First-principles data

K2Ag2PuS4 [C2/m] / hybrid DFT (HSE06) / calculated E_gap: 1.2 eV
Ni2B [C2/m, monoclinic] / DFT (r2SCAN) / mean Bader charge on nickel atoms: 0.09 e / mean Bader charge on boron atoms: -0.18 e